[DFT (PBEsol)] In2AgNaSe4 in Aem2: energy relative to the I-4 order = 38.72 meV/atom
[RPA@PBEsol] NiScNS in P4/mmm (remark: doubtful: it includes the strain energy of another functional's geometry): formation energy = -0.94 eV per atom
[PET-OMat-S (machine-learned potential)] MgY2Ni4Si3 in P-4m2: shear modulus (Hill average) = 44.60 GPa, Young's modulus (Hill average) = 119.2 GPa, elastic constant C11 = 182.2 GPa, elastic constant C12 = 72.13 GPa, elastic constant C13 = 106.0 GPa, elastic constant C33 = 157.7 GPa
[MACE-MPA-0 (machine-learned potential)] Pb8AgCuAu2Ni4 in C2/m, at p = 2 GPa: volume = 21.6 Å³ per atom
[r2SCAN meta-GGA] PbGaNi2Fe4 in P-4m2: magnetic moment = 1.37 μB per atom
[rev-vdW-DF2] SeO3 in Cmcm, at 4 GPa: electron effective mass = 0.50 electron masses
[DFT (PBEsol)] ordered Cs1.5Rb0.25K0.25AgP in Cm: calculated smallest direct gap = 0.924 eV
[r2SCAN meta-GGA] chalcopyrite CdGeP2 in I-42d: onset of strong absorption (10 per μm) = 2.108 eV, reflectance at 589 nm = 40.16 %, refractive index at 589 nm = 4.412, extinction coefficient at 589 nm = 0.451, refractive index at 193 nm = 1.534, extinction coefficient at 193 nm = 2.471; vs lab value: refractive index = 3.15 (chalcopyrite, at 10600 nm)
[DFT (PBEsol)] Cr5Ir in P4/mmm, -3% biaxial strain in the (100) plane, other dimensions held: calculated band gap = 0.00 eV
[SevenNet-0 (machine-learned potential)] VMn2Sn in P4/mmm: lowest optical phonon at the zone centre (negative if imaginary) = 79.33 cm⁻¹
[r2SCAN meta-GGA] Y2Mg2O5 in P63/mmc: density = 3.992 g/cm³, mean distance to the nearest neighbour = 2.053 Å, lattice constant a = 3.562 Å, lattice constant c = 23.20 Å, mean distance from the Y site to its first shell of neighbours = 2.235 Å
[HSE06+D3(BJ)] UO2Cl2 in R-3m: calculated band gap = 3.98 eV
[r2SCAN meta-GGA] TiTa2NiSi4 in Pmm2 (remark: doubtful: it relaxed to a cell whose proportions differ from the given one's by over 8%): volume = 14.4 Å³ per atom
[OFR2] ZnCuRhHf in I-4m2: volume = 14.6 Å³ per atom
[r2SCAN meta-GGA] ZnHgBeS3 in Imm2: formation energy = -0.74 eV per atom
[r2SCAN meta-GGA] Zn6Sc2Ca in P6/mmm: volume = 18.1 Å³ per atom